DFT results

trigonal Ba₃In₂PuO₉ (space group P-3m1)
functional: r²SCAN
ΔE to next VB (same spin): 0.45 eV

Rb2CrCl5·H2O (space group Pnma)
functional: r2SCAN+U
ΔE to next VB (same spin): 0.00 eV

rhombohedral Ni₇(TeO₃)₆Cl₂ (space group R-3)
functional: r2SCAN+U
ΔE to next VB (same spin): 0.05 eV

Ga3Am(BO3)4 (space group C2)
functional: r²SCAN
ΔE to next VB (same spin): 0.10 eV
energy separation between the spin-up and spin-down valence-band maxima: 1.59 eV

CdCoP2O7 (space group P1)
functional: r2SCAN+U
ΔE to next VB (same spin): 0.08 eV

cubic Pa₆BCl₁₅ (space group Im-3m)
functional: r2SCAN+rVV10
ΔE to next VB (same spin): 0.00 eV

tetragonal CuMnSbO₆ (space group P4₂nm)
functional: r2SCAN+U
ΔE to next VB (same spin): 0.34 eV

CaRuO4 (space group P-1)
functional: r²SCAN
ΔE to next VB (same spin): 0.00 eV